Computed values

Task: estimate the rev-vdW-DF2 result for substitutional gallium on the indium site (Ga$_{In}$) in Pt-Pd-In compound Pt$_{4}$Pd$_{5}$In$_{4}$ in P-1 (site fraction 1/8).
Answer: density of states within about 0.4 eV of the Fermi energy 0.439 states/eV per atom

Task: estimate the PET-OMAD-S (machine-learned potential) result for BaCaCdPAs in Cmc2$_{1}$.
Answer: atomic volume 26.6 Å³/atom